According to PBEsol, WRu4Co3 [Cmm2] (at 1.5 GPa) has an electronic density of states near the Fermi level (within about 0.2 eV) of 1.147 states/eV per atom, a degree of spin polarisation around E$_F$ of 4.17 % and a largest single-site spin moment (m$_{max}$) of 0.546 μ_B. At the r2SCAN level, the tantalum nickel phosphide TaNi$_2$P$_2$ [P$\bar{3}$m1] shows an electronic density of states near the Fermi level (within about 0.2 eV) of 0.512 states/eV per atom. According to r2SCAN, the titanium vanadium nitride TiVN$_2$ [R$\bar{3}$m] (-1.5% biaxial strain parallel to (0001)) has an electronic density of states near the Fermi level (within about 0.2 eV) of 0.576 states/eV per atom, an elastic strain energy of 7.724 meV per atom and a half-trace of the in-plane stress tensor (compression negative) of -8.817 GPa. At the PBEsol level, Co3PtCu2 [Amm2] shows an electronic density of states near the Fermi level (within about 0.2 eV) of 1.029 states/eV per atom, a degree of spin polarisation around E$_F$ of -67.00 % and a largest single-site spin moment (m$_{max}$) of 1.782 μ_B. At the SCAN+rVV10 level, the chromium vanadium molybdenum nitride CrV$_2$MoN$_4$ [P$\bar{3}$m1] (+2% biaxial strain parallel to (0001)) shows an electronic density of states near the Fermi level (within about 0.2 eV) of 0.363 states/eV per atom, an elastic strain energy of 15.86 meV per atom and a half-trace of the in-plane stress tensor (compression negative) of 14.18 GPa. At the HISS level, Mo3Co2NiSi3 [P3m1] (-2% uniaxial strain along [1-100]) shows an electronic density of states near the Fermi level (within about 0.2 eV) of 0.439 states/eV per atom, an elastic strain energy of 3.153 meV per atom and a uniaxial stress (tension positive) of -3.489 GPa. According to v2-sregTM, PdNiSn2 [P4mm] (+3% biaxial strain in the (001) plane) has an electronic density of states near the Fermi level (within about 0.2 eV) of 0.422 states/eV per atom and an average Fermi velocity of 5.613 10⁵ m/s. At the PBEsol level, Au$_5$In$_2$Sn$_2$ intermetallic [P$\bar{3}$m1] (2 GPa) (remark: doubtful) shows an electronic density of states near the Fermi level (within about 0.2 eV) of 0.322 states/eV per atom.